Computed values

[r2SCAN+rVV10] Rb4Ag2H3I4F5 (space group P1): bulk modulus B = 17 GPa
[r2SCAN] Zr4C2O (space group C2/m), (0 0 1) surface plane: workfunction = 3.46 eV
[r2SCAN+rVV10] LiHg2InTe4 (space group I-42m), (1 0 5) surface plane (remark: perhaps lowered by a distortion): γ_surf = 0.37 J m-2
[r2SCAN+rVV10] CdSe2 (space group Pbca): formation enthalpy = -0.45 eV per atom
[r2SCAN+U, quasi-harmonic to first order] CuAl3O6 (space group C2): average linear thermal expansion coefficient at 300 K (r2SCAN+U) = 6.1 10⁻⁶/K, r²SCAN+U average coefficient of linear thermal expansion between 300 and 1000 K = 8.2 10⁻⁶/K, Grüneisen γ (r²SCAN+U, 300 K) = 1.34, thermal pressure coefficient (∂P/∂T)_V at 300 K (r2SCAN+U) = 4.26 MPa/K
[LDA] La7Hf (space group Fm-3m): bulk modulus B = 37 GPa
[r2SCAN] Zr6GeSb (space group P-4): cell volume per atom = 22.2 Å³/atom
[HSE06] SrGe2O5 (space group Cmce): calculated direct gap E_g^dir = 4.16 eV, crystal density = 5.66 g/cm3